When the tetragonal Co₃Al₂Si (110) surface (P4/mmm) (film thickness 7.9 Å) is calculated with LDA, the computed band gap is 0.00 eV.